* amorphous InGaZnO4, O atom (bonded to 1 In and 2 Zn; to 1 In and 3 Zn without the defect; 2.36 Å from the defect) at an O vacancy (charge +2; the missing O was bonded to 1 Ga and 3 Zn; nearest metals Zn at 2.1 Å, Zn at 2.1 Å, Ga at 2.1 Å, Zn at 2.3 Å and Ga at 3.1 Å): HSE06 on r2SCAN geometries (remark: such values missed their lab check; a learned potential made the glass) C_Q(¹⁷O) 3.00 MHz
* C2H5-covered Rh(111), in-plane cell area 1.01 nm²: rev-vdW-DF2 (remark: a forced packing, past saturation) work function at an adsorbate density of 9.9 nm⁻² 3.74 eV, average Bader charge per adsorbate at a coverage of 9.9 nm⁻² -0.15 e
* Si(001)-(2×1):H surface (termination intact outside the sites involved), band of the twist of SiH2 bonded to two Si (mixed with the rock of SiH3 bonded to Si; wag of SiH2 bonded to two Si; one mode per cell) at the reacting site after the step Si2H6(g) → Si2H5* + H* (at the two atoms of one dimer (bare Si and bare Si)), in-plane cell area of 2.4 nm²: r2SCAN+rVV10 (remark: not checked against measurements; this method's intensities are noisy on Si and Ge, and weak ones by twofold or more; the product may have lower forms) absolute IR intensity A per cell (E-field perpendicular to the surface) 4.7 km/mol
* Y,Ta-codoped polar orthorhombic ZrO2 (Pca2₁) with 6.25% Y and 6.25% Ta on the cation sites, stress-free, Zr28Y2Ta2O64 SQS supercell, one configuration: DFT (r2SCAN) (remark: not checked against measurements) K_VRH 200 GPa, GH 104 GPa
* cubic Al3Sc [Pm-3m, #221], Ru_Al: optB86b-vdW on r2SCAN geometries (remark: not checked against measurements) heat of solution of ruthenium (references: bulk Ru and bulk Al) -0.39 eV
* pristine (0001) facet of α-Al2O3, etch step PF3(g) → F (on 1 Al) + PF2 (on 1 Al and 1 O) (PF3 breaking its P-F bond), simulation cell of 1.37 nm²: r2SCAN+rVV10 (remark: not checked against measurements) adsorption energy ΔE_ads of the unreacted species (more negative = more strongly bound) -0.83 eV, reaction energy from separated reactants to product -2.07 eV
* gaseous chlorotrimethylsilane (SiMe3Cl), Cl atom (bonded to Si), free molecule: r2SCAN+rVV10 r(Cl-Si) 2.08 Å
* zinc-blende-structured Al0.83Sc0.17N with 4.17 compensating cation vacancies per 100 cation sites and 4.17 compensating N vacancies per 100 N sites, stress-free, Al38Sc8N46 SQS supercell, one configuration: DFT (r2SCAN) (remark: not checked against measurements) energy difference from the wurtzite phase, E − E_wurtzite 70.5 meV per formula unit